the reaction MoO2(CH3C(O)CHC(CH2)O)(acac)* → MoO2(acac)* + CH3C(O)CHC(CH2)O* on Mo(111) (acac: acetylacetonate) was studied in harmonic transition-state theory on rev-vdW-DF2 (remark: this method missed its lab check on barriers), where its log10(k$_1$/s⁻¹), forward step, T = 200 °C equals 7.9, its log10(k$_1$/s⁻¹), forward step, T = 300 °C equals 8.9, its log10(k$_1$/s⁻¹), forward step, T = 400 °C equals 9.6 and its lg(k$_{rev}$/s⁻¹) at 300 °C, site-normalised, unit coverages equals 5.2.
Within harmonic transition-state theory on rev-vdW-DF2, the reaction C$_2$H$_4$* + O* → CH$_2$CH* + OH* on the Pt(111) surface (remark: this method missed its lab check on barriers) is found to have a common logarithm of the rate constant of the forward reaction in s⁻¹ per site, at 200 °C and unit coverages of -0.3, a common logarithm of the rate constant of the forward reaction in s⁻¹ per site, at 300 °C and unit coverages of 2.0, a common logarithm of the rate constant of the forward reaction in s⁻¹ per site, at 400 °C and unit coverages of 3.6 and a lg(k$_{rev}$/s⁻¹) at 300 °C, site-normalised, unit coverages of 2.5.
the decomposition of adsorbed cyclo[CH$_2$CH$_2$CH$_2$CHCH] to adsorbed cyclo[CH$_2$CH$_2$CHCHCH] and adsorbed H on Si-terminated IrSi(011) (cell axes b < a < c) was studied in harmonic transition-state theory on rev-vdW-DF2 (remark: this method missed its lab check on barriers), where its log10(k$_1$/s⁻¹), forward step, T = 200 °C equals 7.4, its log10(k$_1$/s⁻¹), forward step, T = 300 °C equals 8.5, its log10(k$_1$/s⁻¹), forward step, T = 400 °C equals 9.3, its lg(k$_{rev}$/s⁻¹) at 300 °C, site-normalised, unit coverages equals 5.5 and its reactive sticking coefficient at 300 °C (log10) equals -0.1.
Within harmonic transition-state theory on RPBE//rev-vdW-DF2, the reaction (MeCp)* → cyclo[C(CH2)CHCHCHCH]* + H* on Sc/Si-terminated ScSi(010) (axes c < a < b) is found to have a log10(k$_1$/s⁻¹), forward step, T = 200 °C of 3.1, a log10(k$_1$/s⁻¹), forward step, T = 300 °C of 4.8, a log10(k$_1$/s⁻¹), forward step, T = 400 °C of 6.1 and a lg(k$_{rev}$/s⁻¹) at 300 °C, site-normalised, unit coverages of 3.8.
Within harmonic transition-state theory on optB88-vdW//rev-vdW-DF2, the reaction cyclo[CH(SiI)CHCHCHCH]* → cyclo[CH(Si)CHCHCHCH]* + I* on Si-terminated hexagonal MoSi2(10-11) (remark: the same calculation in rev-vdW-DF2 missed its lab check on barriers) is found to have a log10(k$_1$/s⁻¹), forward step, T = 200 °C of 7.1, a log10(k$_1$/s⁻¹), forward step, T = 300 °C of 8.0 and a log10(k$_1$/s⁻¹), forward step, T = 400 °C of 8.7.
the surface reaction SiH$_2$Cl_ads → SiHCl_ads + H_ads on single-crystal Ru(0001) was studied in harmonic transition-state theory on rev-vdW-DF2 (remark: this method missed its lab check on barriers), where its log10(k$_1$/s⁻¹), forward step, T = 200 °C equals 10.7, its log10(k$_1$/s⁻¹), forward step, T = 300 °C equals 11.1, its log10(k$_1$/s⁻¹), forward step, T = 400 °C equals 11.4 and its lg(k$_{rev}$/s⁻¹) at 300 °C, site-normalised, unit coverages equals 9.2.
splitting of CF$_2$C(O)CC(CF)O* into co-products CF$_2$C(O)CCO* and CF* on the (111) face of copper was studied in harmonic transition-state theory on RPBE//rev-vdW-DF2, where its log10(k$_1$/s⁻¹), forward step, T = 200 °C equals 0.9, its log10(k$_1$/s⁻¹), forward step, T = 300 °C equals 3.0, its log10(k$_1$/s⁻¹), forward step, T = 400 °C equals 4.4 and its lg(k$_{rev}$/s⁻¹) at 300 °C, site-normalised, unit coverages equals -0.1.
Within harmonic transition-state theory on r2SCAN+rVV10//rev-vdW-DF2, splitting of CHOH* into co-products CH* and OH* on the (0001) face of cobalt (remark: the same calculation in rev-vdW-DF2 missed its lab check on barriers) is found to have a log10(k$_1$/s⁻¹), forward step, T = 200 °C of 6.6, a log10(k$_1$/s⁻¹), forward step, T = 300 °C of 7.8, a log10(k$_1$/s⁻¹), forward step, T = 400 °C of 8.6 and a lg(k$_{rev}$/s⁻¹) at 300 °C, site-normalised, unit coverages of -2.1.
Within harmonic transition-state theory on rev-vdW-DF2, the surface reaction RhCl(PF3)2(ads) + AlCl2(ads) → Rh(PF3)2(ads) + AlCl3(ads) on Al/Rh-terminated RhAl(110) (remark: this method missed its lab check on barriers; a lower minimum lies just before the saddle) is found to have a common logarithm of the rate constant of the forward reaction in s⁻¹ per site, at 200 °C and unit coverages of 13.0, a common logarithm of the rate constant of the forward reaction in s⁻¹ per site, at 300 °C and unit coverages of 13.0 and a common logarithm of the rate constant of the forward reaction in s⁻¹ per site, at 400 °C and unit coverages of 12.9.
Within harmonic transition-state theory on rev-vdW-DF2, CH$_2$CHC* → CHCHC* + H* on the Al-terminated θ-CuAl$_2$(001) surface (remark: this method missed its lab check on barriers) is found to have a log10(k$_1$/s⁻¹), forward step, T = 200 °C of -0.2, a log10(k$_1$/s⁻¹), forward step, T = 300 °C of 2.1, a log10(k$_1$/s⁻¹), forward step, T = 400 °C of 3.8 and a lg(k$_{rev}$/s⁻¹) at 300 °C, site-normalised, unit coverages of 5.7.
the step from cyclo[CCHCHCHCHCH]* and O* (initial state) to cyclo[CCCHCHCHCH]* and OH* (final state) on the Rh(111) facet was studied in harmonic transition-state theory on rev-vdW-DF2 (remark: this method missed its lab check on barriers), where its common logarithm of the rate constant of the forward reaction in s⁻¹ per site, at 200 °C and unit coverages equals -1.7, its common logarithm of the rate constant of the forward reaction in s⁻¹ per site, at 300 °C and unit coverages equals 0.9, its common logarithm of the rate constant of the forward reaction in s⁻¹ per site, at 400 °C and unit coverages equals 2.8 and its lg(k$_{rev}$/s⁻¹) at 300 °C, site-normalised, unit coverages equals 5.3.
Within harmonic transition-state theory on RPBE//rev-vdW-DF2, the surface reaction CHCF$_2$_ads → CCF$_2$_ads + H_ads on single-crystal Ir(111) is found to have a log10(k$_1$/s⁻¹), forward step, T = 200 °C of 9.5, a log10(k$_1$/s⁻¹), forward step, T = 300 °C of 10.2, a log10(k$_1$/s⁻¹), forward step, T = 400 °C of 10.7 and a lg(k$_{rev}$/s⁻¹) at 300 °C, site-normalised, unit coverages of 7.6.
the reaction WO(Cp)* → W(Cp)* + O* on W(110) was studied in harmonic transition-state theory on optB88-vdW//rev-vdW-DF2 (remark: the same calculation in rev-vdW-DF2 missed its lab check on barriers; the barrier may be too low, as DFT didn't follow the whole path), where its log10(k$_1$/s⁻¹), forward step, T = 200 °C equals 4.4, its log10(k$_1$/s⁻¹), forward step, T = 300 °C equals 5.9, its log10(k$_1$/s⁻¹), forward step, T = 400 °C equals 7.0 and its lg(k$_{rev}$/s⁻¹) at 300 °C, site-normalised, unit coverages equals 4.3.
Within harmonic transition-state theory on r2SCAN+rVV10//rev-vdW-DF2, the reaction CH3Br* → CH3* + Br* on Al-terminated γ-TiAl(110) (remark: the same calculation in rev-vdW-DF2 missed its lab check on barriers; the slab's lower magnetic state isn't used) is found to have a log10(k$_1$/s⁻¹), forward step, T = 200 °C of 4.4, a log10(k$_1$/s⁻¹), forward step, T = 300 °C of 5.9, a log10(k$_1$/s⁻¹), forward step, T = 400 °C of 6.9, a lg(k$_{rev}$/s⁻¹) at 300 °C, site-normalised, unit coverages of -5.6 and a reactive sticking coefficient at 300 °C (log10) of -5.6.
Within harmonic transition-state theory on r2SCAN+rVV10//rev-vdW-DF2, the reaction CpH* → (Cp)* + H* on Co/Si-terminated CoSi(100) (remark: the same calculation in rev-vdW-DF2 missed its lab check on barriers; the slab's lower magnetic state isn't used) is found to have a log10(k$_1$/s⁻¹), forward step, T = 200 °C of 8.2, a log10(k$_1$/s⁻¹), forward step, T = 300 °C of 9.2, a log10(k$_1$/s⁻¹), forward step, T = 400 °C of 9.9, a lg(k$_{rev}$/s⁻¹) at 300 °C, site-normalised, unit coverages of 8.5 and a reactive sticking coefficient at 300 °C (log10) of 0.0.
Within harmonic transition-state theory on rev-vdW-DF2, cleavage of hydrogen from surface-bound C$_2$H$_5$, with CH$_3$CH and H both staying adsorbed, on RuAl(100) terminated by aluminum (remark: this method missed its lab check on barriers) is found to have a log10(k$_1$/s⁻¹), forward step, T = 200 °C of -5.5, a log10(k$_1$/s⁻¹), forward step, T = 300 °C of -2.3, a log10(k$_1$/s⁻¹), forward step, T = 400 °C of 0.0 and a lg(k$_{rev}$/s⁻¹) at 300 °C, site-normalised, unit coverages of 4.4.
Within harmonic transition-state theory on optB88-vdW//rev-vdW-DF2, the reaction SiHF* → SiF* + H* on Si/Ti-terminated C54-TiSi2(131) (axes a < b < c) (remark: the same calculation in rev-vdW-DF2 missed its lab check on barriers) is found to have a log10(k$_1$/s⁻¹), forward step, T = 200 °C of 9.3, a log10(k$_1$/s⁻¹), forward step, T = 300 °C of 10.1, a log10(k$_1$/s⁻¹), forward step, T = 400 °C of 10.6 and a lg(k$_{rev}$/s⁻¹) at 300 °C, site-normalised, unit coverages of 11.1.
the formation of cyclo[CH(SiI)CHCHCHCH]* and I* from cyclo[CH(SiI$_2$)CHCHCHCH]* on the Si termination of MnP-type RhSi(011) (lattice constants b < a < c) was studied in harmonic transition-state theory on RPBE//rev-vdW-DF2, where its log10(k$_1$/s⁻¹), forward step, T = 200 °C equals 11.8, its log10(k$_1$/s⁻¹), forward step, T = 300 °C equals 11.9, its log10(k$_1$/s⁻¹), forward step, T = 400 °C equals 12.0 and its lg(k$_{rev}$/s⁻¹) at 300 °C, site-normalised, unit coverages equals 12.6.
the reaction Mo(NH3)(CO)2* → Mo(CO)2* + NH3* on Mo/N-terminated β-Mo2N(001) was studied in harmonic transition-state theory on rev-vdW-DF2 (remark: this method missed its lab check on barriers; the surface itself rearranges), where its log10(k$_1$/s⁻¹), forward step, T = 200 °C equals 0.3, its log10(k$_1$/s⁻¹), forward step, T = 300 °C equals 2.7 and its log10(k$_1$/s⁻¹), forward step, T = 400 °C equals 4.4.
dissociation of Cl from adsorbed SiClOC(CH$_3$)(CHC(CH$_3$)(O)), leaving SiOC(CH$_3$)(CHC(CH$_3$)(O))* with Cl* also adsorbed, on the Si-terminated (111) facet of CoSi$_2$ was studied in harmonic transition-state theory on optB88-vdW//rev-vdW-DF2 (remark: the same calculation in rev-vdW-DF2 missed its lab check on barriers), where its log10(k$_1$/s⁻¹), forward step, T = 200 °C equals 2.0, its log10(k$_1$/s⁻¹), forward step, T = 300 °C equals 3.9, its log10(k$_1$/s⁻¹), forward step, T = 400 °C equals 5.2 and its lg(k$_{rev}$/s⁻¹) at 300 °C, site-normalised, unit coverages equals 7.5.
the reaction Ti(NH2)(Cp)* → Ti(Cp)* + NH2* on N/Ti-terminated TiN(100) was studied in harmonic transition-state theory on RPBE//rev-vdW-DF2, where its log10(k$_1$/s⁻¹), forward step, T = 200 °C equals -3.2, its log10(k$_1$/s⁻¹), forward step, T = 300 °C equals -0.3, its log10(k$_1$/s⁻¹), forward step, T = 400 °C equals 1.7 and its lg(k$_{rev}$/s⁻¹) at 300 °C, site-normalised, unit coverages equals 8.8.
cleavage of hydrogen from surface-bound CH$_3$NH$_2$, with CH$_2$NH$_2$ and H both staying adsorbed, on Al$_3$Ta(110) terminated by aluminum was studied in harmonic transition-state theory on optB88-vdW//rev-vdW-DF2 (remark: the same calculation in rev-vdW-DF2 missed its lab check on barriers), where its log10(k$_1$/s⁻¹), forward step, T = 200 °C equals -3.7, its log10(k$_1$/s⁻¹), forward step, T = 300 °C equals -0.9, its log10(k$_1$/s⁻¹), forward step, T = 400 °C equals 1.1 and its reactive sticking coefficient at 300 °C (log10) equals -8.4.
the reaction SiI$_2$OH* → SiIOH* + I* on Ru/Si-terminated CsCl-type RuSi(110) was studied in harmonic transition-state theory on optB88-vdW//rev-vdW-DF2 (remark: the same calculation in rev-vdW-DF2 missed its lab check on barriers), where its log10(k$_1$/s⁻¹), forward step, T = 200 °C equals 10.5, its log10(k$_1$/s⁻¹), forward step, T = 300 °C equals 10.8, its log10(k$_1$/s⁻¹), forward step, T = 400 °C equals 11.0 and its lg(k$_{rev}$/s⁻¹) at 300 °C, site-normalised, unit coverages equals 11.4.